At the HSE06-D3//r2SCAN+rVV10 level, ClF3 on a GaN(0001) slab with NH2 on three out of four top Ga atoms and NH3 on the others (coverage 0.95 per nm², reacted: split into F2Cl (unbound) and F (on N), 1 Cl-F bond opened) (remark: not checked against measurements; the slab has an unscreened polarization field; other products may be lower) shows an adsorption energy with surface reaction, referenced to the gas-phase molecule (exothermic negative) of -2.25 eV.

According to r2SCAN+rVV10, RuO4/Si(100)-(2×1)-F (one F bonded to each dimer atom) (coverage 0.85 per nm², reacted: split into RuO2 (on Si) and 2 × O (on Si), 2 Ru-O bonds opened) (remark: not checked against measurements; other products may be lower) has an adsorption energy with surface reaction, referenced to the gas-phase molecule (exothermic negative) of -7.71 eV.